Calculated properties

| formula | case | method | remark | mean nearest-neighbor distance of Sb [Å] | shortest nearest-neighbor distance of Sb [Å] | longest nearest-neighbor distance of Sb [Å] | displacement of Sb from the lattice site [Å] | mean nearest-neighbor distance of the replaced atom in the undoped host [Å] |
|---|---|---|---|---|---|---|---|---|
| InGaZnO4 (R3m) with Sb on 25% of the In sites (3.1×10²¹ cm⁻³) | crystal with Ga and Zn in separate layers, periodic array of neutral dopants, at the undoped r2SCAN lattice, site symmetry 3m | DFT (r2SCAN) | not checked against measurements | 2.262 | 2.249 | 2.275 | 0.06 | 2.188 |